formula, system, functional, remark, transition level ε(−/2−) measured down from the CBM [eV], transition level ε(−/2−) measured from the VBM [eV]
O interstitial in amorphous InGaZnO4 (cooling rate 3 K/ps), "at a site where it rests at charge 0 as a peroxide ion, with O bonded to Zn at 2.08 Å, Ga at 2.20 Å, Zn at 2.21 Å, and O bonded to Ga at 1.93 Å, In at 2.20 Å", HISS, "a learned potential made the glass; not checked against measurements, and a related check on crystals missed; a single hole may be bound too weakly; one site in one model; includes a lasting rearrangement of the glass", 1.79, 1.60